Computed values

Q: What does r²SCAN give for F7Li4Sc (F-43m, No. 216)?
A: The energy distance from the lowest conduction band to the next is 0.00 eV, the effective hole mass is 11 m_e, the DOS effective mass m*_DOS (holes) is 22 m_e, the effective density of states for holes at T = 300 K is 2.5e+21 cm⁻³ and the valence-band separation Ev1 − Ev2 is 0.00 eV.

Q: What does r²SCAN give for AcF8LaLi2 (I-4, No. 82)?
A: The energy distance from the lowest conduction band to the next is 0.02 eV, the effective hole mass is 8.3 m_e, the DOS effective mass m*_DOS (holes) is 18 m_e, the effective density of states for holes at T = 300 K is 2e+21 cm⁻³ and the valence-band separation Ev1 − Ev2 is 0.00 eV.

Q: What does r²SCAN give for Ra2PbCeO6 (R-3)?
A: The energy distance from the lowest conduction band to the next is 0.01 eV, the effective hole mass is 1.3 m_e, the DOS effective mass m*_DOS (holes) is 9.4 m_e, the effective density of states for holes at T = 300 K is 7.2e+20 cm⁻³ and the valence-band separation Ev1 − Ev2 is 0.00 eV.

Task: estimate the r2SCAN+rVV10 result for AgCeCl5 (C2/c, No. 15).
Answer: energy distance from the lowest conduction band to the next 0.00 eV, effective hole mass 6.0 m_e, DOS effective mass m*_DOS (holes) 6.8 m_e, effective density of states for holes at T = 300 K 4.5e+20 cm⁻³ and valence-band separation Ev1 − Ev2 0.04 eV